Calculated properties

## dissociative electron capture by gaseous B₂Cl₄ to give BCl₂⁻ and BCl₂, parent molecule: diboron tetrachloride
ωB97M-V//ωB97X-D3(BJ) results
remark: not checked against measurements
thermochemical threshold energy at 0 K: 2.99 eV

## gas-phase dissociative ionization e⁻ + SnHEt → SnEt + H⁺ + 2 e⁻
r2SCAN-D4//ωB97X-D3(BJ) results
remark: not checked against measurements
thermochemical threshold energy at 0 K: 16.15 eV

## organosilicate glass (SiCOH) with one methyl group to three Si (modelled as Si30C10O55H30), one HF molecule, at one cell's bottleneck, centred 2.5 Å from the nearest atom of the undisturbed glass, closest contact H to O 2.26 Å, at the transition state
r2SCAN+rVV10 results
remark: the glass is a bond-switching model; a lower path may be missing
harmonic wavenumber of the guest with the glass held still (highest mode): 3950 cm-1
harmonic wavenumber of the guest with the glass held still (2nd highest mode): 450 cm-1
harmonic wavenumber of the guest with the glass held still (3rd highest mode): 130 cm-1
harmonic wavenumber of the guest with the glass held still (4th highest mode): 80 cm-1
harmonic wavenumber of the guest with the glass held still (5th highest mode): 70 cm-1

## amorphous oxide of In and Zn in the atomic ratio 1:5, Zn atom (bonded to 4 O and 1 H; to 4 O without the defect; 1.86 Å from the defect) at an O vacancy holding one H (charge -1; as H on metal; the missing O was bonded to 4 Zn; nearest metals Zn at 1.8 Å, Zn at 1.9 Å, Zn at 2.1 Å, Zn at 2.7 Å and Zn at 3.1 Å)
r2SCAN results
remark: such values missed their lab check; a learned potential made the glass; it may ionize in a larger cell; metals trap two of the electrons, and in HSE06 such forms are almost never as stable as charge +1
quadrupole coupling C_Q of ⁶⁷Zn: 6.9 MHz
field-gradient asymmetry η: 0.76

## combined attack of H₃PO₄(aq) and H₃O⁺(aq) that cleaves the Si–N bond in silicon nitride modeled as the cluster Si(NHSiH₃)₃-NH₂, 1 M pre-complexed etchant, +3 explicit H2O, associative route
PBE0-D3(BJ)/SMD//B3LYP-D4 results
remark: this method missed its lab check; ωB97M-V's Si-N barriers are far below those from measured etch rates
Gibbs energy barrier at 25 °C (largest rise from the reactants or any minimum reached first): 17.6 kJ/mol
log10 of the Eyring rate per bond in s⁻¹ (25 °C, 1 mol/L of preassociated etchant): 9.7

## amorphous SiO₂ after drying, with 1.4 free OH/nm² and exposed, strained Si centers, C atom (in C5H9O2; bonded to 4 C) of reacted tBuCOOH (split into C5H9O2 (on Si) and H (on O)), adsorbed at a surface density of 0.69 × 10¹⁴ per cm²
r2SCAN on r2SCAN+rVV10 geometries results
remark: one small patch, and a learned potential made the glass; the surface is metastable, as it has a lower form; other products may be lower
Bader charge of C (ground state): 0.08 e
Bader charge of C (with the core hole, counting its charge): -0.98 e
adsorbate's gain of Bader electrons with the core hole (which overstates the charge transfer): 0.07

## a-InGaZnO₄, Ga atom (bonded to 6 O; 3.54 Å from the defect) at an O vacancy holding one H (charge -1; as H on metal; the missing O was bonded to 1 In, 1 Ga and 1 Zn; nearest metals In at 1.5 Å, Ga at 1.6 Å, Ga at 2.6 Å, Ga at 3.5 Å and Ga at 3.6 Å)
HSE06 on r2SCAN geometries results
remark: such values missed their lab check; a learned potential made the glass; the structure isn't a minimum in HSE06; metals trap two of the electrons, and in HSE06 such forms are almost never as stable as charge +1
quadrupole coupling C_Q of ⁷¹Ga: 7.0 MHz

## Si dangling bond (backed by two Ge and one O) with Al in place of the Si near the interface of HfO2/SiO2 on Si0.75Ge0.25(001) strained to Si, 0.4 Å inside Si₀.₇₅Ge₀.₂₅ from its lower (001) interface with SiO₂ (interface 4)
HSE06 results
remark: one site in one model; shallow levels aren't counted
stable charge across the gap of Si0.75Ge0.25: 0.00 e

## amorphous oxide of In and Ga in the atomic ratio 3:1, O atom (bonded to 4 In; 3.97 Å from the defect) at interstitial H (charge -1; as H on metal; nearest metals Ga at 1.5 Å, In at 2.3 Å, In at 2.5 Å, In at 3.3 Å and Ga at 3.4 Å)
r2SCAN results
remark: not checked against measurements; a learned potential made the glass; usually not the lowest form at this charge; includes a lasting rearrangement of the glass; without the cell's charged background, about 0.2 eV higher per unit of positive charge; with the core hole its sign may differ
initial-state O 1s binding-energy shift (relative to its element's mean in the defect-free film): -0.29 eV
initial-state O 1s binding-energy shift (relative to the same atom without the defect): -0.32 eV

## isolated Rh_ad on Cl:Si(100)-(2×1) (one Si–Cl bond per dimer atom), surface reaction allowed
rev-vdW-DF2 results
remark: the same calculation in r2SCAN+rVV10 missed its lab check; an atom lies within the surface; it reacts with the surface, and a lower structure may well be missing
binding energy against the free atom (positive if bound): 5.21 eV

## amorphous HfO₂ with 6.7 OH/nm², reaction O-H* + Hf(NMe2)4 → O-Hf(NMe2)3* + HNMe2 (Hf(NMe2)4 = tetrakis(dimethylamido)hafnium) at a full inhibitor layer of (diethylamino)trimethylsilane (bound by SiMe3(NEt2) + H* → SiC3H9* + C4H11N; 2.5 per nm²), less one molecule per cell,, surface cell area 1.19 nm², p = 10 Pa
transition-state theory on optB88-vdW//r2SCAN+rVV10 results
remark: not checked against measurements; from a constrained structure, not a true saddle; one patch of a glass that a learned potential made; the top may be a constrained point on the way into the layer; with estimated vibrations
Arrhenius activation energy of the reaction from the adsorbed state (250 °C): 0.35 eV
log10 of the rate constant of the reaction from the adsorbed state in s⁻¹ (250 °C): 8.7
log10 of the reverse rate constant in s⁻¹ (250 °C): 12.7
log10 of the reaction probability per collision (250 °C): -0.1

## P substituting for Ti at the coincidence interface of C54 TiSi2(001) with Si-terminated 3C-SiC(111), 0.59 nm² per solute atom, 3:7 coincidence of surface unit cells, 10.7° in-plane rotation, strain in SiC of 1.6% and 1%, a-axis shortest and c-axis longest
r2SCAN results
remark: not checked against measurements; an idealized interface, with no sites tried inside the SiC; the two sides sheared, so it depends on the coverage; includes a transfer of charge that parted faces wouldn't have
free-surface segregation energy from a substitutional site in bulk TiSi2 (negative if bound) (solute on the SiC fracture surface): -5.02 eV

## clean 2×1-reconstructed Si(001) surface with one Sn impurity just beneath the reaction site, reaction SiH3CH3(g) → SiH2CH3* + H* (dissociative adsorption) at the two atoms of one dimer (bare Si and bare Si), 2.36 nm² slab cell
transition-state theory on HSE06-D3(BJ)//r2SCAN+rVV10 results
remark: r2SCAN+rVV10 missed its lab check on barriers
log10 of the rate constant of crossing the barrier in s⁻¹ (from the adsorbed state, 800 °C): 10.6
log10 of the rate constant of crossing the barrier in s⁻¹ (from the adsorbed state, 1000 °C): 10.9

## C replacing one S atom in isolated 1L puckered GeS
rev-vdW-DF2 results
remark: a lower bound, as the guest's own compounds aren't counted; not checked against measurements
formation energy when neutral (Ge-rich, with C from graphite): 3.63 eV
formation energy when neutral (S-rich, with C from graphite): 4.09 eV

## fluorinated α-Al2O3(0001), with 10.2 F per nm², reaction Al* + 3 F* + 2 H2(g) → Al vacancy + AlH2F(g) + 2 HF(g) at a top Al atom (originally bonded to 3 F and 3 O), in a rebuilt form of the surface, 1.37 nm² cell
HSE06-D3(BJ)//r2SCAN+rVV10 results
remark: r2SCAN+rVV10 missed its lab check on which materials etch; the starting site has a lower form; the surface has many rebuilt forms, and lower ones may exist
overall reaction energy per atom removed: 7.65 eV

## β-Si₃N₄(0001) with 6.0 × 10^14 cm⁻² NH₂ and 6.0 × 10^14 cm⁻² NH, etch step (*N)2(*NH)Si(NH2) + HBr(g) → (*N)2(*NH)SiBr + NH3(g) (HBr replacing NH2), lateral cell area of 1.50 nm²
transition-state theory on RPBE//r2SCAN+rVV10 results
remark: r2SCAN+rVV10 missed its lab check on barriers; a higher saddle may lie on the way; the saddle covers only a later part of the step
log10 of the rate of crossing the barrier in s⁻¹ (from the gas at 1 Torr, per free site, 25 °C): -20.7
log10 of the rate of crossing the barrier in s⁻¹ (from the gas at 1 Torr, per free site, 250 °C): -10.7
log10 of the rate of crossing the barrier in s⁻¹ (from the gas at 1 Torr, per free site, 600 °C): -5.3
log10 of the rate constant of crossing the barrier in s⁻¹ (from the start of the path, 25 °C): -20.1
log10 of the rate constant of crossing the barrier in s⁻¹ (from the start of the path, 250 °C): -5.8
log10 of the rate constant of crossing the barrier in s⁻¹ (from the start of the path, 600 °C): 1.9

## Ru(0001) (clean surface), tricarbonyl(trimethylenemethane)ruthenium adsorbed on a full inhibitor layer of acetylacetone (enol) (bound by Hacac → C5H7O2* + ½ H2; 2.5 per nm²), lateral cell area: 1.57 nm²
transition-state theory on optB88-vdW//r2SCAN+rVV10 results
remark: not checked against measurements; with estimated vibrations
Arrhenius activation energy of molecular desorption (250 °C): 0.58 eV
log10 of the rate constant of molecular desorption in s⁻¹ (150 °C): 10.7
log10 of the rate constant of molecular desorption in s⁻¹ (250 °C): 12.0
log10 of the rate constant of molecular desorption in s⁻¹ (350 °C): 12.9

## amorphous oxide of Ga and Zn in the atomic ratio 2:1, Ga atom (neighbours O at 1.79, 1.83, 1.84 and 1.91 Å; nearest metal Ga at 2.68 Å; 4.39 Å from the defect) at an O vacancy (charge +1; the missing O was bonded to 3 Ga; nearest metals Ga at 1.7 Å, Ga at 2.4 Å, Zn at 3.3 Å, Zn at 3.4 Å and Ga at 3.5 Å)
HSE06 on r2SCAN geometries results
remark: not checked against measurements; a learned potential made the glass; this method's Ga and In couplings were 30 to 70% too small in two measured radicals; the isotropic part lacks core polarization; this form is never the stable one in HSE06
isotropic ⁶⁹Ga hyperfine coupling: 67.2 MHz
principal ⁶⁹Ga hyperfine value (smallest in size): 64.6 MHz
principal ⁶⁹Ga hyperfine value (middle in size): 64.7 MHz
principal ⁶⁹Ga hyperfine value (largest in size): 72.4 MHz

## bare Mo(110) slab, F atom (bonded to W, and to 2 Mo of the surface; one of 2 alike) of intact adsorbed WF6, adsorbed at a surface density of 0.89 × 10¹⁴ per cm²
RPBE ΔSCF on r2SCAN+rVV10 geometries results
remark: its lab check passed, but had no case like this; partly dissociated, with a bond stretched by over 18%; at best metastable, as a reacted form is lower
core-level F 1s binding energy (from the Fermi level, calibrated to one measured line): 684.12 eV

## AlH₂(N(CH₃)₃) surface species on Co(0001)
rev-vdW-DF2 results
remark: this method missed its lab check
formation energy (against Al(s), CH4(g), NH3(g) and H2(g)): 0.11 eV

## aqueous-phase scission of the silicon–oxygen bond in Si(OH)F₂-OSiH₃ (a molecular model for SiO₂) by the F⁻ ion, no further explicit waters, etchant at 1 mol/L, associative path
DLPNO-CCSD(T)/CBS//B3LYP-D4 plus ωB97M-V/SMD solvation results
remark: this method missed its lab check; with so few waters the separated reactants lie too high, so the etchant seems too reactive
Gibbs energy barrier at 25 °C (largest rise from the reactants or any minimum reached first): 91.3 kJ/mol
log10 of the Eyring rate per bond in s⁻¹ (25 °C, 1 mol/L of etchant): -3.2

## gas-phase reaction ZnMe(SiMe3) → ZnMe + SiMe3
r2SCAN-D4//PBE0-D3(BJ) results
bond dissociation enthalpy at 298 K: 262.1 kJ/mol

## SiI₂ adspecies on the Si termination of tetragonal MoSi₂(112)
detailed balance with unit sticking on rev-vdW-DF2 results
remark: this method missed its lab check on binding energies; a pose with a barely broken bond is lower; some starts fell apart, so it may be short-lived
log10 of the desorption rate constant in s⁻¹ (200 °C): -7.2
log10 of the desorption rate constant in s⁻¹ (300 °C): -3.0
log10 of the desorption rate constant in s⁻¹ (400 °C): 0.0

## bare Ir(111), intact adsorbed HfI4, coverage 0.98 per nm²
r2SCAN on r2SCAN+rVV10 geometries results
remark: partly dissociated, with a bond stretched by over 18%; at best metastable, as a reacted form is lower
work function with the adsorbate: 4.44 eV

## aqueous conversion of [Hf(C4H3O6)(OH)2(H2O)]⁻ (distorted octahedral, singlet, ligand bound by 1 alcohol O and 2 carboxyl O, protonated at alcohol O) to [Hf(C4H3O6)(OH)2(H2O)2]⁻ (pentagonal bipyramidal, singlet, ligand bound by 1 alcohol O and 2 carboxyl O, protonated at alcohol O), balanced by liquid water; ligand, in any protonation state: L-tartrate
PBE0-D3(BJ)/SMD//B3LYP-D4 with no outer waters results
remark: not checked against measurements
standard Gibbs energy change at 25 °C: 16.5 kJ/mol

## clean GaAs(001)-c(4×4)α surface, reaction SiH4(g) → SiH3* + H* (dissociative adsorption; SiH3 goes to the As atom and H to the Ga atom) at the two atoms of one dimer (bare Ga and bare As), dimer in the middle position of its block, in-plane cell area 1.28 nm²
transition-state theory on HSE06-D3(BJ)//r2SCAN+rVV10 results
remark: r2SCAN+rVV10 missed its lab check on barriers
log10 of the rate of crossing the barrier in s⁻¹ (from the gas at 1 Torr, per free site, 400 °C): -2.0
log10 of the rate of crossing the barrier in s⁻¹ (from the gas at 1 Torr, per free site, 550 °C): -1.1
log10 of the rate of crossing the barrier in s⁻¹ (from the gas at 1 Torr, per free site, 700 °C): -0.4
log10 of the rate constant of crossing the barrier in s⁻¹ (from the adsorbed state, 400 °C): 4.1
log10 of the rate constant of crossing the barrier in s⁻¹ (from the adsorbed state, 550 °C): 5.5
log10 of the rate constant of crossing the barrier in s⁻¹ (from the adsorbed state, 700 °C): 6.5

## an isolated pair of neutral Na and Br atoms, lowest electronic state found
scalar-relativistic r2SCAN results
energy of the next electron configuration found above the lowest (0.3 Å apart): 0.08 eV
energy of the next electron configuration found above the lowest (0.35 Å apart): 0.63 eV

## bare Ru(0001) against SiOCH (modelled by methylated amorphous SiO₂ with 2.8 Si-CH₃ and 1.4 OH per nm²), initial uptake of bis(ethylcyclopentadienyl)ruthenium after the inhibitor benzenethiol (100 Pa; a layer with a one-molecule gap in each cell wherever it stays), precursor partial pressure 10 Pa
transition-state theory on optB88-vdW//r2SCAN+rVV10 (no better than guessing on published processes) results
remark: r2SCAN+rVV10 missed its lab check on sticking probabilities; first steps on ideal surfaces, not a film's selectivity; one patch of a glass that a learned potential made; the limits are for a further step that takes 1 s or no time; the slab may have a lower form; this approach missed its lab check on selectivity; uptake on Ru(0001) may be too high; uptake on SiOCH may be too high
lower limit of log10 of the uptake rate on Ru(0001) over that on SiOCH (150 °C): 14.4
upper limit of log10 of the uptake rate on Ru(0001) over that on SiOCH (150 °C): 18.1

## clean NiSi(010) surface (indexed in Pnma with b as the shortest axis), surface Si atom (bonded to 4 Ni and Si, and to Cl and W of the adsorbate; 0.2 Å above the adsorbate-free surface's top heavy atom) beside intact adsorbed WOCl4, adsorbed at a surface density of 0.89 × 10¹⁴ per cm²
RPBE ΔSCF on r2SCAN+rVV10 geometries results
remark: its lab check passed, but had no case like this; the thin slab distorts; the surface is metastable, as it has a lower form; at best metastable, as a reacted form is lower
core-level Si 2p3/2 binding energy (from the Fermi level, calibrated to one measured line): 99.77 eV
core-level Si 2p3/2 binding-energy shift (relative to the substrate's own line): 0.10 eV

## gaseous Ru(CO)(NH3), name: ammine(carbonyl)ruthenium
ωB97M-V//ωB97X-D3(BJ) results
remark: a ground state's spin is unsure
change in the cation's energy on relaxing from the neutral's geometry: -0.24 eV

## wurtzite Ga0.75Sc0.25N with B on 8.33% of the cation sites, stress-free, one quasi-random Ga32Sc12B4N48 cell, uniform polarization reversal through the layered hexagonal structure
HSE06 on r2SCAN+rVV10 geometries results
calculated band gap (at the transition state): 2.74 eV

## Co segregated at the Σ9 (221)[1-10] symmetric tilt grain boundary in fcc Cu, ground-state solute position, one solute per 0.77 nm² of boundary
r2SCAN results
shortest Co-Cu distance from the solute: 2.45 Å
Bader charge of the Co solute: 0.20 e
Hirshfeld magnetic moment of the Co solute: 1.83 μB
Voronoi volume of the Co solute: 11.4 Å³